DFT results

compound	system	method	remark	ΔE vs. polar Pca21 film [meV per formula unit]
antipolar Pbca-HfO2 with 3.12% O-site vacancies that are not charge-compensated	sharing the in-plane lattice of the polar phase's (111) film at +2% biaxial strain, in the orientation where its own energy is lowest, Hf32O62 computational cell	DFT (r2SCAN)	not checked against measurements	-5.8
Ga:ZrO2 in the antipolar Pbca phase, 6.25 cation% Ga, with compensating V_O on 1.56% of O sites	epitaxial constraint: polar phase (111), biaxial strain +1%, orientation of lowest energy for this phase, 1 SQS, Zr30Ga2O63	r²SCAN+rVV10	not checked against measurements	6.7
polar orthorhombic (Pca21) ZrO2	clamped to the polar phase's (011) plane at +3% biaxial strain, in its own lowest orientation	DFT-PBEsol	not checked against measurements	0.0
tetragonal HfO2:Ti (P42/nmc, Ti at 6.25% of cations)	epitaxial constraint: polar phase (111), biaxial strain -2%, orientation of lowest energy for this phase, 1 SQS, Hf30Ti2O64	DFT (r2SCAN)	the same calculation in r2SCAN+rVV10 missed its lab check; the tetragonal cell is distorted, and is tetragonal only on average	16.3
Sc:HfO2 in the non-polar Pbcn phase, with Sc on 6.25% of cation sites and compensating V_O on 1.56% of O sites	epitaxial constraint: polar phase (001), biaxial strain -1%, orientation of lowest energy for this phase, 1 SQS, Hf30Sc2O63	DFT (r2SCAN)	not checked against measurements	33.8
P21/c monoclinic phase of Hf0.5Zr0.5O2 with Ba dopants at 3.12% of cation sites and charge-neutralizing O vacancies at 1.56% of sites	epitaxial constraint: polar phase (001), biaxial strain +1%, orientation of lowest energy for this phase, 1 SQS, Zr16Hf15BaO63	DFT (r2SCAN)	not checked against measurements	-34.6
antipolar orthorhombic Pbca HfO2 with a titanium cation fraction of 12.5%	epitaxial constraint: polar phase (001), biaxial strain +2%, orientation of lowest energy for this phase, 1 SQS, Hf28Ti4O64	HSE06 on r²SCAN+rVV10 geometries	not checked against measurements	9.7
Pca2₁ HfO2 with 6.25% Gd on cation sites, compensated by vacancies on 1.56% of O sites	epitaxial constraint: polar phase (001), biaxial strain -2%, orientation of lowest energy for this phase, 1 SQS, Hf30Gd2O63	r²SCAN+rVV10	not checked against measurements	-24.3
tetragonal Hf0.5Zr0.5O2:Sn (P42/nmc, Sn at 6.25% of cations)	epitaxial constraint: polar phase (111), biaxial strain +2%, orientation of lowest energy for this phase, 1 SQS, Hf15Zr15Sn2O64	DFT (r2SCAN)	the same calculation in r2SCAN+rVV10 missed its lab check; the tetragonal cell is distorted, and is tetragonal only on average	23.2
P42/nmc-phase ZrO2 whose cation sites are 3.12% Zn and whose O sites are 1.56% vacant, the vacancies compensating the dopant	epitaxial constraint: polar phase (111), biaxial strain -2%, orientation of lowest energy for this phase, 1 SQS, Zr31ZnO63	HSE06 on r²SCAN+rVV10 geometries	the same calculation in r2SCAN+rVV10 missed its lab check	-0.6
HfO2:Sn (Pca2₁, Sn on 6.25% of cation sites)	epitaxial constraint: polar phase (001), biaxial strain +2%, orientation of lowest energy for this phase, 1 SQS, Hf30Sn2O64	r²SCAN+rVV10	not checked against measurements	-14.0
Pca2₁ HfO2 with 6.25% La on cation sites, compensated by vacancies on 1.56% of O sites	epitaxial constraint: polar phase (001), biaxial strain -1%, orientation of lowest energy for this phase, 1 SQS, Hf30La2O63	DFT (r2SCAN)	not checked against measurements	0.0
monoclinic (P21/c) HfO2 with Lu on 6.25% of the cation sites and compensating vacancies on 1.56% of the O sites	clamped to the polar phase's (111) plane at 0% biaxial strain, in its own lowest orientation, one quasi-random Hf30Lu2O63 cell	r²SCAN+rVV10	not checked against measurements; the monoclinic phase is strongly distorted	49.0
antipolar orthorhombic Pbca HfO2 with a cerium cation fraction of 6.25%	epitaxial constraint: polar phase (001), biaxial strain +3%, orientation of lowest energy for this phase, 1 SQS, Hf30Ce2O64	DFT (r2SCAN)	not checked against measurements	-12.9
Al/Nb-codoped HfO2 in the antipolar Pbca phase, 6.25 cation% Al and 6.25 cation% Nb	epitaxial constraint: polar phase (001), biaxial strain -2%, orientation of lowest energy for this phase, 1 SQS, Hf28Al2Nb2O64	HSE06 on r²SCAN+rVV10 geometries	not checked against measurements	-18.3
polar orthorhombic (Pca21) HfO2 with Y on 6.25% of the cation sites and compensating vacancies on 1.56% of the O sites	clamped to the polar phase's (001) plane at +1% biaxial strain, in its own lowest orientation, one quasi-random Hf30Y2O63 cell	DFT (r2SCAN)	not checked against measurements	-5.7
P42/nmc-phase ZrO2 whose cation sites are 6.25% Nd and whose O sites are 1.56% vacant, the vacancies compensating the dopant	epitaxial constraint: polar phase (111), biaxial strain -2%, orientation of lowest energy for this phase, 1 SQS, Zr30Nd2O63	DFT (LDA)	the same calculation in r2SCAN+rVV10 missed its lab check	-34.3
In:HfO2 in the antipolar Pbca phase, 6.25 cation% In, with compensating V_O on 1.56% of O sites	epitaxial constraint: polar phase (111), biaxial strain 0%, orientation of lowest energy for this phase, 1 SQS, Hf30In2O63	DFT-PBEsol	not checked against measurements	-11.5
Pca2₁ Hf0.5Zr0.5O2 with 6.25% Sr on cation sites, compensated by vacancies on 3.12% of O sites	epitaxial constraint: polar phase (111), biaxial strain 0%, orientation of lowest energy for this phase, 1 SQS, Hf15Zr15Sr2O62	r²SCAN+rVV10	not checked against measurements	0.0
antiferroelectric orthorhombic (Pbca) Hf0.5Zr0.5O2 doped with nitrogen at 3.12% of the anion sites and compensated by vacancies at 1.56% of the oxygen sites	epitaxial constraint: polar phase (001), biaxial strain -2%, orientation of lowest energy for this phase, 1 SQS, Hf16Zr16O61N2	r²SCAN+rVV10	not checked against measurements	-45.3
antipolar orthorhombic Pbca ZrO2 with a cerium cation fraction of 6.25%	epitaxial constraint: polar phase (111), biaxial strain +1%, orientation of lowest energy for this phase, 1 SQS, Zr30Ce2O64	DFT (r2SCAN)	not checked against measurements	-2.2
P42/nmc-phase Hf0.5Zr0.5O2 whose cation sites are 3.12% Be and whose O sites are 1.56% vacant, the vacancies compensating the dopant	epitaxial constraint: polar phase (111), biaxial strain -2%, orientation of lowest energy for this phase, 1 SQS, Zr16Hf15BeO63	r²SCAN+rVV10	this method missed its lab check; the tetragonal cell is distorted, and is tetragonal only on average	-2.1
tetragonal ZrO2:Ce (P42/nmc, Ce at 12.5% of cations)	epitaxial constraint: polar phase (001), biaxial strain +2%, orientation of lowest energy for this phase, 1 SQS, Zr28Ce4O64	DFT-PBEsol	the same calculation in r2SCAN+rVV10 missed its lab check; the tetragonal cell is distorted, and is tetragonal only on average	-21.0
Pca2₁ ZrO2 with 6.25% Ba on cation sites, compensated by vacancies on 3.12% of O sites	epitaxial constraint: polar phase (111), biaxial strain 0%, orientation of lowest energy for this phase, 1 SQS, Zr30Ba2O62	DFT (LDA)	not checked against measurements	0.0